Q: What does r2SCAN give for Ni2 Pd1 S4 in Cmmm, no. 65 (3 GPa)?
A: The a-axis length is 6.592 Å, the unit-cell edge length b is 9.446 Å, the c-axis lattice parameter is 3.402 Å, the volumetric mass density is 5.519 g cm⁻³, the average nearest-neighbour interatomic distance is 2.357 Å and the shortest S–X distance (X in the first shell) is 2.350 Å.